compound & space group & system & theory & remark & result & measured \\
\hline
C12H4N2S2 & P-1, No. 2 & - & r2SCAN & doubtful: it includes the strain energy of another functional's geometry & heat of formation 0.20 eV per atom & - \\
LiHg2GaTe4 & I-42m, No. 121 & - & PET-OMat-S (machine-learned potential) & - & cell volume per atom 33.8 Å³ per atom & - \\
C3H5N9 & P-1, No. 2 & external pressure of 4.5 GPa & r²SCAN+D3(BJ) & doubtful & harmonic average of the effective mass of holes over crystal directions 4.391 m_e & - \\
SiP2O6F2 & P-3, No. 147 & -0.75% biaxial strain parallel to (0001) & HSE06+D3 & - & relative change in the (0001) interplanar spacing 1.055 % & - \\
HfMn2Zn3 & P4/mmm & on the lattice of HfTi2Zn3 & r2SCAN & - & elastic stiffness constant C13 71.89 GPa; elastic stiffness constant C33 91.33 GPa; elastic stiffness constant C44 82.09 GPa; largest on-site spin moment 3.973 Bohr magnetons; VRH Poisson's ratio 0.292 & - \\
MnP-type PdSi & Pnma & - & SCAN+rVV10 & - & heat of formation -0.59 eV per atom & formation enthalpy = -57.8 kJ/mol \\
Ag4Cu3Al & I4/mmm, No. 139 & +3.6% [001] uniaxial strain, lateral dimensions fixed & r2SCAN & - & mean nearest-neighbor separation 2.764 angstrom; minimum distance from Ag to its nearest neighbors 2.752 angstrom; maximum first-shell bond length around silver 2.803 angstrom & - \\
ordered CsK0.5Rb0.5S3 & Cm, No. 8 & - & PET-OMAD-S (machine-learned potential) & without LO-TO splitting & highest optical phonon frequency at Γ 462 1/cm & - \\
In2NP & P3m1, No. 156 & P3m1 ordered phase, 25% dissimilar pairs & r2SCAN & - & cell parameter a 3.853 angstrom; lattice parameter c 12.65 angstrom; theoretical density 5.608 g/cm³; mean nearest-neighbor separation 2.294 angstrom & - \\
IrNi5 & P-62m, No. 189 & +1.5% biaxial strain parallel to (0001) & r2SCAN & - & cell volume per atom 11.5 Å³ per atom & - \\
CuMn2NbO6 & R3, No. 146 & - & PBEsol & - & bulk modulus B0 128 GPa & - \\
Zn2CdHgSe4 & I-42m & - & PBEsol & - & bulk modulus B0 58 GPa & - \\